Calculated properties

Compound & Theory & Energy from the start [eV] \\
\hline
Si: the Si(001) surface with 4 Cl added and 2 Si removed, structure bcd992 & PBEsol & -0.21 \\